DFT results

Formula & Space group & Functional & Result \\
\hline
TaRhNi2 & I4/mmm & MACE-MPA-0 (machine-learned potential) & E_f -0.40 eV atom⁻¹ \\
Ba2PtCu & Amm2 & HSE06 & theoretical Eg 0.00 eV \\
Gd3AlO & P-4m2 & SevenNet-l3i5 (machine-learned potential) & cell volume per atom 21.9 Å³/atom \\
Mg3ZnO4 & P-43m & PBE0 & theoretical Eg 5.15 eV \\